First-principles data

PBEsol on r2SCAN geometries run on cubic ScAl3 [No. 221], silicon diffusing by the vacancy mechanism, on the Al sublattice, in a pair with one Al vacancy (remark: not checked against measurements) finished: vacancy–solute binding energy, positive for attraction = 0.18 eV
optB86b-vdW on r2SCAN geometries run on NiSi [Pnma], Zn migration by the vacancy mechanism, on Si's site, paired with a vacancy of Si, axes b < a < c (remark: not checked against measurements) finished: vacancy–solute binding energy, positive for attraction = -0.13 eV
optB86b-vdW on r2SCAN geometries run on cubic TiN [No. 225], ruthenium diffusing by the vacancy mechanism, on the N sublattice, in a pair with one N vacancy (remark: not checked against measurements) finished: vacancy–solute binding energy, positive for attraction = 0.05 eV
optB86b-vdW on r2SCAN geometries run on tetragonal Al3Ti [No. 139], lithium diffusing by the vacancy mechanism, on the Al sublattice, in a pair with one Al vacancy (remark: not checked against measurements; the host rearranges differently round the pair and the lone vacancy) finished: vacancy–solute binding energy, positive for attraction = 0.41 eV